1. CH3C/Mo(321) adsorption system: rev-vdW-DF2 nearest surface Mo distance from adsorbate C 2.17 Å, nearest surface Mo distance from adsorbate H 2.09 Å, C-C bond length of the adsorbed species 1.51 Å, longest C–H bond in the adsorbed species 1.17 Å